DFT results

Task: estimate the LAK on r2SCAN geometries result for an In atom (bonded to 6 O; 2.50 Å from the defect) at interstitial H (charge -1; as H on metal; nearest metals Zn at 1.6 Å, Zn at 1.9 Å, In at 2.5 Å, Zn at 2.7 Å and In at 2.8 Å) in amorphous InGaZnO4 (cooled at 3 K/ps) (remark: such values missed their lab check, which had only other elements; a learned potential made the glass; usually not the lowest form at this charge; includes a lasting rearrangement of the glass).
Answer: ¹¹⁵In NQCC (C_Q) 217 MHz